Relaxed structures from a DFT study of Hf on Al's site next to Sc on Al's site in AlN (P63mc)

They can include metastable forms and reference structures, such as a clean host or a free molecule. Learned potentials proposed many of the starting structures, and made any amorphous part.

A periodic cell (Al148HfN150Sc, charge +1), relaxed in DD-r2SCAN (23.6% exact exchange):
300
Lattice="15.468 0 0 -7.734 13.3956 0 0 0 14.8518" pbc="T T T"
Al 3.088 1.791 -0.001
Al -1.538 4.477 0.001
Al 1.547 4.46 -0.001
Al 7.722 4.481 0.002
Al 6.194 7.128 0.002
Al -6.173 12.506 0.001
N 1.544 9.665 1.847
N -0.14 12.581 1.847
N 0.002 1.788 1.89
N 3.086 1.79 1.89
N 6.162 1.813 1.888
N 9.275 1.788 1.894
N 12.394 1.814 1.889
N -1.544 4.465 1.892
N 1.546 4.458 1.89
N 4.635 4.463 1.889
N 7.729 4.469 1.895
N 10.827 4.467 1.892
N -3.094 7.144 1.892
N -0.013 7.108 1.89
N 3.104 7.111 1.888
N 6.187 7.14 1.895
N 9.279 7.144 1.891
N -4.642 9.825 1.892
N -1.542 9.827 1.893
N 4.638 9.819 1.894
N 7.734 9.823 1.892
N -6.187 12.507 1.892
N -3.132 12.511 1.89
N 6.221 12.507 1.889
N 3.206 12.568 1.922
Hf 1.526 11.598 2.418
Al 1.545 0.895 2.476
Al 4.624 0.902 2.476
Al 13.931 0.9 2.477
Al 7.695 0.957 2.482
Al 10.858 0.962 2.495
Al 0 3.571 2.476
Al 3.091 3.572 2.476
Al 6.177 3.589 2.479
Al 9.278 3.587 2.48
Al 12.38 3.591 2.482
Al -1.559 6.237 2.481
Al 1.546 6.234 2.476
Al 4.649 6.236 2.48
Al 7.736 6.254 2.479
Al 10.824 6.254 2.475
Al -3.103 8.926 2.475
Al -0.039 8.863 2.483
Al 3.129 8.866 2.482
Al 6.198 8.922 2.48
Al 9.281 8.928 2.475
Al -4.659 11.608 2.481
Al -1.626 11.611 2.483
Al 4.714 11.603 2.495
Al 7.752 11.607 2.482
N 1.546 0.893 4.367
N 4.639 0.894 4.367
N 7.732 0.893 4.371
N 10.828 0.902 4.38
N 13.918 0.892 4.371
N -0.002 3.573 4.367
N 3.093 3.573 4.367
N 6.185 3.575 4.369
N 9.279 3.572 4.37
N 12.373 3.576 4.372
N -1.55 6.251 4.37
N 1.546 6.252 4.367
N 4.641 6.25 4.369
N 7.734 6.252 4.368
N 10.826 6.253 4.365
N -3.093 8.932 4.365
N 0 8.929 4.37
N 3.092 8.93 4.371
N 6.185 8.93 4.37
N 9.28 8.93 4.365
N -4.643 11.608 4.37
N -1.549 11.612 4.37
N 4.647 11.607 4.38
N 7.735 11.609 4.372
N 1.541 11.607 4.454
Al 0.001 1.788 4.952
Al 3.09 1.788 4.952
Al 6.178 1.794 4.959
Al 9.279 1.794 4.967
Al 12.381 1.795 4.966
Al -1.546 4.465 4.955
Al 1.546 4.463 4.952
Al 4.637 4.465 4.956
Al 7.732 4.469 4.954
Al 10.826 4.47 4.954
Al -3.097 7.144 4.953
Al -0.003 7.134 4.959
Al 3.095 7.134 4.959
Al 6.188 7.142 4.954
Al 9.28 7.145 4.952
Al -4.643 9.822 4.953
Al -1.553 9.821 4.96
Al 1.545 9.785 5.003
Al 4.645 9.82 4.967
Al 7.736 9.822 4.954
Al -6.188 12.505 4.955
Al -3.105 12.507 4.959
Al -0.035 12.522 5.003
Al 3.125 12.522 4.992
Al 6.197 12.505 4.966
N 0 1.787 6.84
N 3.093 1.787 6.841
N 6.186 1.787 6.845
N -1.547 4.466 6.843
N 1.546 4.466 6.841
N 4.638 4.465 6.843
N 7.732 4.466 6.842
N 10.826 4.467 6.841
N -3.095 7.146 6.841
N -0.001 7.146 6.846
N 3.093 7.145 6.845
N 6.186 7.144 6.842
N 9.28 7.145 6.841
N -4.641 9.823 6.841
N -1.546 9.825 6.848
N 7.734 9.823 6.841
N -6.188 12.504 6.843
N -3.094 12.503 6.846
N 9.28 1.784 6.856
N 12.371 1.786 6.854
N 1.545 9.82 6.873
N 4.637 9.826 6.856
N -0.005 12.505 6.873
N 3.097 12.506 6.868
N 6.185 12.501 6.854
Al 1.546 0.894 7.426
Al 4.636 0.895 7.429
Al 7.728 0.901 7.444
Al 13.925 0.896 7.429
Al 0 3.572 7.426
Al 3.092 3.572 7.427
Al 6.185 3.575 7.428
Al 9.28 3.579 7.428
Al 12.373 3.578 7.427
Al 1.546 6.248 7.429
Al 4.641 6.25 7.428
Al -1.55 6.251 7.427
Al 7.734 6.252 7.426
Al 10.826 6.253 7.427
Al -3.098 8.929 7.429
Al -0.008 8.925 7.444
Al 3.097 8.923 7.444
Al 6.191 8.928 7.428
Al 9.281 8.929 7.427
Al -4.644 11.608 7.427
Al -1.556 11.607 7.444
Al 7.738 11.607 7.427
Al 10.828 0.896 7.452
Al 1.549 11.612 7.453
Al 4.643 11.61 7.452
N 1.546 0.894 9.315
N 4.638 0.894 9.317
N 7.728 0.895 9.328
N 10.827 0.888 9.349
N 13.925 0.896 9.313
N 0 3.573 9.315
N 3.092 3.572 9.316
N 6.186 3.574 9.316
N 9.28 3.578 9.314
N 12.373 3.578 9.314
N 1.546 6.25 9.317
N -1.549 6.253 9.314
N 4.64 6.251 9.316
N 7.734 6.252 9.314
N 10.826 6.253 9.316
N -3.096 8.93 9.317
N -0.004 8.929 9.329
N 3.091 8.926 9.328
N 6.191 8.928 9.314
N 9.281 8.93 9.316
N -4.642 11.608 9.314
N -1.55 11.609 9.329
N 4.634 11.613 9.349
N 7.737 11.607 9.314
N 1.551 11.613 9.352
Al 0.003 1.789 9.901
Al 3.091 1.788 9.901
Al 6.179 1.791 9.903
Al 9.272 1.798 9.897
Al 12.386 1.796 9.894
Al -1.546 4.467 9.897
Al 1.546 4.463 9.901
Al 4.638 4.465 9.9
Al 7.731 4.469 9.899
Al 10.826 4.469 9.901
Al -3.096 7.144 9.901
Al -0.002 7.137 9.9
Al 3.093 7.136 9.903
Al 6.188 7.142 9.899
Al 9.28 7.145 9.9
Al -4.643 9.823 9.9
Al -1.554 9.82 9.905
Al 1.545 9.816 9.911
Al 4.645 9.811 9.897
Al 7.736 9.822 9.9
Al -6.186 12.504 9.897
Al -3.102 12.506 9.9
Al -0.009 12.506 9.911
Al 6.2 12.509 9.894
Al 3.093 12.503 9.952
N 0.003 1.789 11.792
N 3.091 1.788 11.791
N 6.178 1.791 11.792
N 9.264 1.806 11.778
N 12.393 1.803 11.776
N -1.542 4.469 11.785
N 1.546 4.464 11.791
N 4.637 4.464 11.789
N 7.728 4.47 11.787
N 10.826 4.468 11.792
N -3.095 7.144 11.791
N -0.002 7.134 11.787
N 3.093 7.135 11.792
N 6.188 7.138 11.787
N 9.279 7.145 11.791
N -4.642 9.824 11.791
N -1.554 9.82 11.793
N 1.542 9.81 11.806
N 4.648 9.801 11.778
N 7.735 9.823 11.792
N -6.183 12.506 11.785
N -3.104 12.508 11.787
N -0.015 12.507 11.806
N 6.21 12.512 11.776
N 3.092 12.503 11.904
Al 10.829 0.966 12.344
Al 4.703 11.576 12.344
Al 1.547 0.894 12.374
Al 4.633 0.896 12.374
Al 7.726 0.91 12.364
Al 13.927 0.897 12.371
Al 0 3.574 12.374
Al 3.092 3.572 12.374
Al 6.183 3.578 12.373
Al 9.273 3.59 12.376
Al 12.38 3.588 12.372
Al -1.551 6.249 12.372
Al 1.545 6.245 12.374
Al 4.643 6.247 12.373
Al 7.734 6.252 12.375
Al 10.826 6.254 12.376
Al -3.102 8.927 12.377
Al -0.018 8.911 12.366
Al 3.103 8.917 12.364
Al 6.198 8.917 12.376
Al 9.281 8.929 12.376
Al -4.646 11.609 12.372
Al -1.574 11.605 12.366
Al 1.499 11.583 12.385
Al 7.75 11.609 12.372
N 10.83 1.091 14.21
N 4.812 11.515 14.21
N 1.547 0.894 14.267
N 4.635 0.896 14.268
N 7.729 0.913 14.258
N 13.918 0.892 14.268
N 0 3.573 14.267
N 3.092 3.572 14.265
N 6.183 3.58 14.264
N 9.264 3.612 14.267
N 12.389 3.614 14.262
N -1.554 6.25 14.262
N 1.546 6.247 14.268
N 4.644 6.245 14.264
N 7.735 6.253 14.266
N 10.826 6.259 14.266
N -3.102 8.927 14.269
N -0.036 8.889 14.254
N 3.108 8.918 14.258
N 6.213 8.897 14.267
N 9.285 8.927 14.266
N 1.403 11.528 14.309
N -4.646 11.606 14.262
N -1.602 11.601 14.254
N 7.777 11.603 14.262
Sc 3.146 12.534 14.681
Al 6.172 1.803 14.846
Al 9.262 1.843 14.845
Al 12.4 1.849 14.847
Al 4.636 4.464 14.85
Al 10.827 4.478 14.848
Al -3.097 7.143 14.849
Al -0.012 7.116 14.849
Al 3.099 7.124 14.846
Al 9.28 7.145 14.85
Al 1.518 9.73 14.798
Al -4.645 9.823 14.849
Al -1.561 9.816 14.841
Al 4.68 9.78 14.845
Al 7.744 9.818 14.848
Al -3.125 12.508 14.849
Al -0.097 12.526 14.798
Al 6.253 12.495 14.847
Al 0.004 1.789 14.85

A periodic cell (Al148HfN150Sc, net moment 1 μB), relaxed in DD-r2SCAN (23.6% exact exchange):
300
Lattice="15.468 0 0 -7.734 13.3956 0 0 0 14.8518" pbc="T T T"
Al 3.094 1.79 0
Al 6.181 1.79 0.001
Al 9.266 1.802 0.002
Al 7.739 4.446 0.003
Al 1.545 4.462 0.004
Al 4.638 4.459 0
Al 10.82 4.474 0.001
Al -3.095 7.144 -0.001
Al 3.061 7.106 0.001
Al 9.29 7.136 0.001
Al -4.631 9.823 -0.001
Al -1.563 9.826 0.001
Al 7.772 9.826 0.007
Al -3.079 12.509 0.004
Al -0.026 12.511 0.003
N 0.003 1.794 1.895
N 3.094 1.787 1.892
N 6.185 1.788 1.892
N 9.278 1.786 1.895
N 12.372 1.791 1.896
N -1.547 4.466 1.892
N 1.548 4.466 1.895
N 4.64 4.467 1.892
N 7.732 4.461 1.895
N 10.823 4.466 1.894
N -3.094 7.144 1.892
N -0.001 7.145 1.892
N 3.088 7.14 1.894
N 6.19 7.144 1.89
N 9.282 7.138 1.896
N -4.635 9.825 1.895
N -1.549 9.826 1.893
N 1.542 9.822 1.894
N 7.749 9.813 1.917
N -6.182 12.501 1.892
N -3.089 12.507 1.896
N -0.002 12.505 1.896
N 3.095 12.499 1.89
N 4.629 9.802 2.025
N 6.197 12.519 2.06
Al 1.545 0.893 2.476
Al 4.639 0.895 2.477
Al 7.731 0.895 2.477
Al 10.829 0.896 2.479
Al 13.924 0.919 2.513
Al 0 3.576 2.478
Al 3.093 3.572 2.477
Al 6.186 3.571 2.477
Al 9.281 3.571 2.479
Al 12.372 3.576 2.476
Al 1.54 6.246 2.481
Al 7.74 6.245 2.481
Al 10.83 6.249 2.477
Al -1.549 6.251 2.475
Al 4.64 6.251 2.48
Al -3.092 8.93 2.477
Al -0.009 8.929 2.479
Al 3.057 8.907 2.525
Al 6.222 8.916 2.533
Al 9.296 8.923 2.484
Al -4.635 11.61 2.478
Al -1.548 11.61 2.48
Al 1.544 11.61 2.482
Al 4.644 11.628 2.546
Al 7.749 11.601 2.521
N 1.546 0.893 4.37
N 4.641 0.894 4.367
N 7.732 0.894 4.366
N 10.827 0.892 4.373
N 13.922 0.916 4.401
N 0.001 3.577 4.369
N 3.093 3.573 4.367
N 6.186 3.572 4.367
N 9.281 3.573 4.368
N 12.372 3.576 4.368
N 7.734 6.249 4.37
N -1.547 6.252 4.366
N 1.545 6.251 4.371
N 4.64 6.253 4.371
N 10.83 6.25 4.367
N -3.091 8.929 4.367
N -0.003 8.93 4.369
N 3.079 8.921 4.4
N 6.197 8.923 4.406
N 9.288 8.925 4.376
N -4.636 11.61 4.369
N -1.547 11.609 4.368
N 1.545 11.609 4.374
N 4.626 11.609 4.42
N 7.751 11.6 4.407
Al 3.094 1.787 4.949
Al 9.278 1.787 4.949
Al 6.192 12.51 4.949
Al 0.005 1.794 4.962
Al 6.186 1.787 4.951
Al 12.371 1.794 4.962
Al -1.548 4.467 4.951
Al 1.546 4.465 4.953
Al 4.64 4.463 4.951
Al 7.734 4.462 4.951
Al 10.827 4.466 4.951
Al -3.093 7.144 4.951
Al -0.003 7.144 4.953
Al 3.089 7.135 4.968
Al 6.189 7.134 4.969
Al 9.285 7.14 4.953
Al -4.635 9.823 4.952
Al -1.549 9.823 4.952
Al 1.537 9.824 4.966
Al 4.636 9.818 4.968
Al 7.748 9.818 4.978
Al -6.177 12.505 4.963
Al -3.092 12.504 4.95
Al -0.004 12.505 4.95
Al 3.085 12.507 4.975
N 0.004 1.79 6.849
N 3.096 1.788 6.838
N 6.186 1.787 6.84
N 9.276 1.788 6.837
N 12.371 1.791 6.848
N -1.547 4.467 6.841
N 1.547 4.466 6.842
N 4.64 4.463 6.84
N 7.733 4.463 6.84
N 10.827 4.466 6.841
N -3.093 7.144 6.841
N -0.002 7.144 6.842
N 9.283 7.14 6.84
N -4.636 9.823 6.839
N -1.547 9.824 6.841
N -6.18 12.506 6.85
N -3.092 12.505 6.839
N -0.004 12.505 6.838
N 6.188 12.504 6.849
N 3.092 7.141 6.854
N 6.187 7.137 6.854
N 1.542 9.822 6.852
N 4.639 9.819 6.86
N 7.738 9.819 6.863
N 3.089 12.505 6.861
Al 1.551 0.898 7.425
Al 4.64 0.894 7.424
Al 7.731 0.895 7.423
Al 10.823 0.902 7.423
Al 13.921 0.896 7.425
Al -0.001 3.576 7.427
Al 3.093 3.572 7.425
Al 6.186 3.571 7.425
Al 9.281 3.572 7.423
Al 12.374 3.577 7.427
Al 1.542 6.249 7.429
Al 4.638 6.244 7.428
Al 7.74 6.246 7.425
Al 10.829 6.25 7.426
Al -1.548 6.251 7.427
Al -3.093 8.929 7.427
Al -0.006 8.928 7.429
Al 3.09 8.929 7.434
Al 6.187 8.926 7.432
Al 9.291 8.925 7.424
Al -4.634 11.608 7.424
Al -1.548 11.61 7.424
Al 1.537 11.61 7.425
Al 4.643 11.61 7.433
Al 7.737 11.615 7.424
N 1.551 0.9 9.308
N 4.64 0.894 9.314
N 7.731 0.895 9.312
N 10.821 0.905 9.303
N 13.921 0.896 9.318
N -0.002 3.577 9.314
N 3.093 3.573 9.315
N 6.186 3.572 9.314
N 9.281 3.573 9.312
N 12.374 3.577 9.314
N 1.541 6.25 9.316
N 4.637 6.244 9.313
N 7.742 6.245 9.311
N -1.548 6.251 9.317
N 10.83 6.25 9.315
N -3.092 8.929 9.316
N -0.006 8.928 9.316
N 3.09 8.929 9.328
N 6.186 8.923 9.324
N 9.293 8.924 9.307
N -4.633 11.606 9.309
N -1.549 11.609 9.312
N 1.533 11.608 9.305
N 4.641 11.608 9.338
N 7.739 11.614 9.315
Al 0.004 1.791 9.893
Al 3.095 1.788 9.901
Al 6.185 1.786 9.9
Al 9.276 1.79 9.897
Al 12.369 1.791 9.892
Al -1.548 4.466 9.902
Al 1.545 4.463 9.9
Al 4.639 4.46 9.901
Al 7.735 4.461 9.898
Al 10.827 4.466 9.9
Al -3.094 7.144 9.902
Al -0.004 7.143 9.902
Al 3.09 7.135 9.894
Al 6.19 7.125 9.883
Al 9.285 7.142 9.9
Al -4.637 9.823 9.901
Al -1.55 9.825 9.9
Al 1.536 9.828 9.893
Al 4.641 9.814 9.905
Al 7.749 9.82 9.872
Al -6.173 12.51 9.883
Al -3.092 12.504 9.898
Al -0.008 12.506 9.898
Al 3.072 12.516 9.867
Al 6.198 12.51 9.906
N 7.758 9.812 11.746
N 3.049 12.529 11.737
N 0.011 1.795 11.776
N 3.097 1.79 11.791
N 6.183 1.788 11.79
N 9.269 1.793 11.786
N 12.361 1.793 11.776
N -1.548 4.465 11.793
N 1.547 4.464 11.788
N 4.639 4.461 11.792
N 7.733 4.457 11.786
N 10.824 4.467 11.789
N -3.094 7.145 11.792
N -0.002 7.145 11.793
N 3.09 7.129 11.781
N 6.192 7.11 11.764
N 9.282 7.141 11.79
N -4.637 9.825 11.791
N -1.552 9.826 11.789
N 1.531 9.832 11.78
N 4.645 9.804 11.823
N -6.158 12.516 11.76
N -3.089 12.507 11.786
N -0.012 12.509 11.786
N 6.202 12.507 11.813
Al 3.055 8.911 12.344
Al 6.239 8.892 12.3
Al 4.593 11.645 12.277
Al 7.787 11.594 12.33
Al 1.549 0.895 12.37
Al 4.639 0.894 12.375
Al 7.728 0.897 12.374
Al 10.816 0.905 12.365
Al 13.921 0.93 12.367
Al 0.001 3.574 12.377
Al 3.091 3.571 12.376
Al 6.186 3.571 12.374
Al 9.28 3.573 12.374
Al 12.37 3.576 12.378
Al 1.54 6.244 12.374
Al 4.64 6.245 12.368
Al 7.744 6.236 12.37
Al -1.55 6.25 12.378
Al 10.829 6.25 12.378
Al -3.095 8.93 12.378
Al -0.012 8.931 12.376
Al 9.291 8.927 12.384
Al -4.629 11.612 12.374
Al -1.551 11.612 12.375
Al 1.531 11.618 12.367
N 4.427 11.693 14.108
N 13.918 1.047 14.223
N 6.338 8.799 14.174
N 2.966 8.863 14.228
N 7.934 11.54 14.177
N 1.551 0.9 14.267
N 4.641 0.897 14.268
N 7.725 0.899 14.269
N 10.802 0.931 14.261
N 0.009 3.597 14.266
N 3.093 3.574 14.269
N 6.185 3.573 14.268
N 9.279 3.574 14.266
N 12.359 3.602 14.267
N 1.529 6.233 14.265
N 4.637 6.25 14.268
N 7.76 6.211 14.263
N -1.551 6.252 14.268
N 10.831 6.251 14.267
N -3.093 8.926 14.267
N -0.035 8.926 14.266
N 9.313 8.908 14.274
N -4.591 11.609 14.265
N -1.551 11.61 14.267
N 1.494 11.613 14.264
Al 0.004 1.819 14.849
Al 12.365 1.82 14.847
Al -1.55 4.468 14.849
Al 6.226 7.071 14.847
Al 1.491 9.825 14.849
Hf 4.72 9.837 14.822
Sc 6.215 12.437 14.825
Al -6.124 12.503 14.844
Al 3.003 12.556 14.843
Al -0.01 7.141 14.85

A periodic cell (Al148HfN150Sc, charge -1, net moment 2 μB), relaxed in DD-r2SCAN (23.6% exact exchange):
300
Lattice="15.468 0 0 -7.734 13.3956 0 0 0 14.8518" pbc="T T T"
Al 0.006 1.829 0.005
Al 3.089 1.785 0.004
Al 6.18 1.789 0.001
Al 12.361 1.802 0.013
Al 1.55 4.472 0.003
Al 4.638 4.46 0.001
Al 7.729 4.463 0
Al 10.817 4.473 0.003
Al -3.097 7.143 0
Al 3.079 7.119 0.001
Al 9.281 7.133 0.003
Al 7.74 9.805 0.013
Al -6.147 12.488 0.005
Al -3.087 12.503 0.003
Al -0.03 12.504 0.001
N 4.619 9.581 1.838
N 2.872 12.607 1.838
N 3.1 1.79 1.895
N 6.18 1.791 1.892
N 9.251 1.825 1.887
N 12.371 1.801 1.916
N 0.041 1.855 1.897
N -1.548 4.474 1.896
N 1.554 4.474 1.894
N 4.64 4.458 1.892
N 7.729 4.464 1.891
N 10.821 4.473 1.897
N -3.096 7.144 1.893
N -0.004 7.143 1.892
N 3.071 7.096 1.892
N 6.205 7.101 1.887
N 9.283 7.136 1.897
N -4.634 9.819 1.896
N -1.551 9.822 1.892
N 1.541 9.821 1.887
N 7.745 9.814 1.916
N -6.108 12.505 1.897
N -3.083 12.506 1.894
N -0.054 12.508 1.892
Hf 4.689 11.638 2.135
N 6.465 12.664 2.088
Al 1.548 0.895 2.476
Al 4.639 0.894 2.476
Al 7.725 0.897 2.471
Al 10.79 0.939 2.476
Al 13.977 0.99 2.53
Al 0.012 3.605 2.486
Al 3.093 3.572 2.476
Al 6.185 3.572 2.475
Al 9.272 3.588 2.48
Al 12.37 3.587 2.484
Al 1.535 6.24 2.483
Al 4.639 6.243 2.471
Al 7.742 6.237 2.48
Al -1.551 6.255 2.476
Al 10.829 6.253 2.48
Al -3.093 8.926 2.476
Al -0.006 8.928 2.47
Al 3.059 8.869 2.482
Al 6.207 8.876 2.476
Al 9.29 8.92 2.484
Al -4.607 11.605 2.486
Al -1.563 11.606 2.483
Al 1.475 11.612 2.482
Al 7.845 11.611 2.53
N 1.55 0.896 4.377
N 4.642 0.893 4.369
N 7.732 0.895 4.365
N 10.824 0.906 4.369
N 13.931 0.95 4.419
N 0.006 3.591 4.379
N 3.094 3.575 4.369
N 6.187 3.573 4.368
N 9.279 3.578 4.372
N 12.371 3.588 4.376
N 7.737 6.248 4.372
N -1.547 6.257 4.369
N 1.544 6.254 4.374
N 4.64 6.25 4.365
N 10.83 6.254 4.371
N -3.09 8.929 4.369
N -0.002 8.93 4.364
N 3.087 8.924 4.371
N 6.196 8.922 4.369
N 9.292 8.921 4.376
N -4.622 11.607 4.379
N -1.546 11.607 4.374
N 1.537 11.608 4.371
N 4.656 11.619 4.375
N 7.788 11.591 4.419
Al 6.187 1.788 4.95
Al 4.641 4.466 4.95
Al 1.546 9.824 4.949
Al 4.645 9.837 4.93
Al 3.107 12.501 4.93
Al 6.209 12.516 4.898
Al 0.014 1.806 4.975
Al 3.096 1.789 4.951
Al 9.277 1.789 4.951
Al 12.371 1.8 4.964
Al -1.546 4.472 4.956
Al 1.552 4.472 4.959
Al 7.732 4.465 4.955
Al 10.825 4.471 4.955
Al -3.093 7.146 4.954
Al -0.001 7.147 4.952
Al 3.095 7.143 4.953
Al 6.187 7.141 4.951
Al 9.283 7.141 4.955
Al -4.635 9.822 4.956
Al -1.546 9.822 4.952
Al 7.744 9.815 4.964
Al -6.164 12.506 4.975
Al -3.086 12.505 4.959
Al -0.001 12.506 4.953
N 3.098 1.79 6.842
N 6.186 1.788 6.84
N 9.276 1.79 6.84
N -1.547 4.47 6.846
N 1.55 4.469 6.847
N 4.641 4.465 6.84
N 7.732 4.465 6.844
N 10.825 4.469 6.844
N -3.094 7.145 6.845
N -0.002 7.146 6.843
N 3.094 7.142 6.841
N 6.187 7.139 6.84
N 9.282 7.142 6.844
N -4.637 9.822 6.846
N -1.547 9.823 6.843
N 1.544 9.823 6.838
N 4.641 9.822 6.833
N -3.09 12.505 6.847
N -0.003 12.505 6.841
N 3.092 12.505 6.833
N 6.198 12.51 6.825
N 0.01 1.796 6.862
N 12.37 1.793 6.855
N 7.737 9.818 6.855
N -6.174 12.508 6.862
Al 1.554 0.898 7.433
Al 4.641 0.895 7.428
Al 7.732 0.895 7.423
Al 10.824 0.893 7.418
Al 13.924 0.889 7.42
Al 0.001 3.58 7.432
Al 3.095 3.573 7.428
Al 6.186 3.572 7.426
Al 9.28 3.574 7.425
Al 12.373 3.577 7.428
Al 4.64 6.25 7.423
Al -1.548 6.253 7.43
Al 1.546 6.254 7.426
Al 7.734 6.251 7.425
Al 10.827 6.252 7.43
Al -3.093 8.93 7.43
Al 0 8.931 7.426
Al 3.095 8.933 7.415
Al 6.185 8.929 7.418
Al 9.284 8.928 7.428
Al -4.634 11.608 7.432
Al -1.545 11.609 7.426
Al 1.549 11.611 7.415
Al 4.652 11.617 7.402
Al 7.731 11.615 7.42
N 1.551 0.897 9.316
N 4.639 0.894 9.317
N 7.728 0.895 9.31
N 10.819 0.896 9.305
N 13.92 0.887 9.322
N -0.003 3.578 9.318
N 3.093 3.572 9.317
N 6.185 3.572 9.315
N 9.279 3.575 9.313
N 12.373 3.579 9.313
N 4.638 6.247 9.31
N 7.734 6.25 9.313
N -1.549 6.253 9.319
N 1.543 6.251 9.313
N 10.827 6.252 9.318
N -3.095 8.929 9.319
N -0.004 8.929 9.314
N 3.088 8.927 9.303
N 6.185 8.923 9.305
N 9.285 8.927 9.313
N -4.637 11.605 9.318
N -1.55 11.607 9.313
N 1.54 11.608 9.303
N 4.642 11.611 9.31
N 7.727 11.613 9.322
Al 0.002 1.788 9.893
Al 3.093 1.786 9.906
Al 6.184 1.786 9.902
Al 9.275 1.788 9.894
Al 12.368 1.79 9.885
Al -1.55 4.466 9.906
Al 1.545 4.466 9.901
Al 4.638 4.464 9.902
Al 7.732 4.465 9.899
Al 10.826 4.466 9.902
Al -3.095 7.144 9.905
Al -0.002 7.145 9.902
Al 3.092 7.142 9.892
Al 6.185 7.14 9.894
Al 9.28 7.144 9.902
Al -4.642 9.822 9.906
Al -1.549 9.823 9.902
Al 1.545 9.823 9.891
Al 4.638 9.818 9.883
Al 7.733 9.818 9.885
Al -6.185 12.505 9.893
Al -3.095 12.503 9.901
Al -0.004 12.503 9.892
Al 3.087 12.504 9.883
Al 6.18 12.5 9.93
N 0.009 1.794 11.773
N 3.092 1.786 11.795
N 6.181 1.787 11.79
N 9.266 1.792 11.779
N 12.359 1.799 11.763
N -1.552 4.465 11.795
N 1.547 4.464 11.786
N 4.637 4.461 11.79
N 7.729 4.463 11.787
N 10.822 4.467 11.79
N -3.097 7.144 11.794
N -0.004 7.143 11.791
N 3.089 7.131 11.777
N 6.185 7.13 11.78
N 9.279 7.14 11.79
N -4.644 9.821 11.795
N -1.551 9.822 11.791
N 1.54 9.82 11.778
N 4.634 9.797 11.764
N 7.736 9.805 11.763
N -6.177 12.508 11.773
N -3.095 12.505 11.786
N -0.015 12.507 11.777
N 3.067 12.512 11.764
N 6.17 12.494 11.858
Al 1.541 0.89 12.378
Al 4.636 0.892 12.378
Al 7.728 0.893 12.373
Al 10.82 0.903 12.354
Al 13.914 0.935 12.367
Al 0 3.574 12.378
Al 3.09 3.571 12.378
Al 6.184 3.571 12.375
Al 9.276 3.574 12.373
Al 12.367 3.572 12.385
Al -1.55 6.25 12.38
Al 1.543 6.247 12.373
Al 4.636 6.248 12.373
Al 7.732 6.248 12.373
Al 10.824 6.25 12.379
Al -3.097 8.93 12.38
Al -0.003 8.929 12.377
Al 3.082 8.915 12.364
Al 6.191 8.92 12.354
Al 9.276 8.925 12.385
Al -4.639 11.61 12.378
Al -1.553 11.61 12.373
Al 1.527 11.609 12.364
Al 4.577 11.574 12.372
Al 7.766 11.584 12.367
N 10.807 0.927 14.235
N 13.92 1.088 14.211
N 3.054 8.871 14.241
N 6.206 8.897 14.235
N 4.392 11.467 14.218
N 7.902 11.512 14.211
N 1.474 11.607 14.241
N 1.544 0.892 14.272
N 4.638 0.894 14.269
N 7.722 0.897 14.265
N 0.014 3.609 14.263
N 3.092 3.571 14.269
N 6.184 3.571 14.266
N 9.271 3.581 14.262
N 12.353 3.599 14.275
N 1.537 6.243 14.26
N 4.637 6.241 14.265
N 7.736 6.24 14.262
N -1.551 6.254 14.269
N 10.826 6.251 14.268
N -3.094 8.926 14.269
N -0.009 8.926 14.266
N 9.292 8.9 14.275
N -4.603 11.604 14.263
N -1.559 11.606 14.26
Al 9.267 1.799 14.847
Al -0.002 7.142 14.849
Al 6.19 7.128 14.847
Al 4.626 9.733 14.809
Al -1.55 9.824 14.849
Al 1.548 9.825 14.835
Al 3.007 12.537 14.809
Sc 6.164 12.49 14.814
Al -1.551 4.466 14.85
Al -4.643 9.821 14.85
